DFT results

We ran r2SCAN on Mn$_2$TiO$_6$ (space group P4$_2$/mnm) and found that its crystallographic density D$_x$ is 4.88 g/cc, its E$_{hull}$ (compound itself excluded from the hull) is 18 meV/atom and its atomisation energy per atom is 5.56 eV per atom. We ran r2SCAN on K$_3$Cu$_2$Au$_{12}$ (010) (space group Cmmm) and found that its vacuum work function is 2.27 eV. We ran r2SCAN on Fe$_7$Co$_{11}$ (space group Cmmm) and found that its formation energy is -0.17 eV per atom. When RuBe$_2$H$_6$ (space group C2/m) is calculated with r2SCAN, the formation energy is -0.11 eV per atom. We ran PBEsol on MoPt$_3$ (space group C2/m) and found that its mean atomic volume is 14.9 Å^3/atom. When B14As3P11 (space group R3m) is calculated with r2SCAN+rVV10, the formation energy is -0.40 eV per atom. We ran r2SCAN+rVV10 on Mg3Rh2Cu2CdSb4 (space group P-4m2) and found that its formation energy is -0.38 eV per atom. We ran a hydrogen-like model (on r2SCAN's band mass) on Cu vacancy in CuHgBeAlTe4 (space group I-4) (remark: a hydrogen-like estimate) and found that its acceptor charge transition level referenced to the VBM is 0.04 eV and its trap depth of the deepest defect level, relative to the nearest band edge is 0.04 eV. We ran r2SCAN on ordered ZnIn$_2$Se$_{3.75}$S$_{0.25}$ (space group R3m) and found that its mean atomic volume is 24.7 Å^3/atom. When ordered Mg$_{0.5}$Zn$_{0.5}$O (space group P4/mmm) is calculated with r2SCAN, the modulus of rigidity is 103 GPa and the elastic modulus (E) is 259 GPa. We ran an optimally tuned hybrid (PBE-based, with a spin-orbit correction) on Ag2CuPS4 (space group I-42m) and found that its offset of the lowest direct gap above the band gap, calculated with the optimally tuned hybrid is 0.27 eV. We ran r2SCAN on ordered ZrSn$_{0.5}$Si$_{1.5}$ (space group Cmcm) and found that its formation energy is -0.54 eV per atom.